According to HSE06 ΔSCF on r²SCAN geometries, Ir$_\text{i}$ in 4H-SiC (4H polytype, charge -1, atom: Si with 3 C at 1.84 to 2.03 Å and 1 Ir at 2.15 Å, 2.2 Å from the defect) (remark: such values missed their lab check; the frozen core may make Si's shifts 10 to 20% too large) has a core-level Si 2p binding-energy shift (relative to the same site in the perfect crystal) of -0.93 eV and a core-level Si 2p binding-energy shift (relative to the mean over Si's sites in the perfect crystal) of -0.95 eV.

According to rev-vdW-DF2//r²SCAN+rVV10, the reaction O-SiMe3* + WF6 → O-WF5* + SiMe3F (inhibitor's displacement; following O-H* + SiMe3(NMe2) → O-SiMe3* + HNMe2; the grafted Si is bonded to one O of the surface) on α-Al$_{2}$O$_{3}$(0001), hydroxylated, 15.3 bridging OH groups/nm² (1.37 nm² supercell) (remark: not checked against measurements; other bonds change too) has a reaction energy (from the separated reactants to the separated products) of -1.01 eV.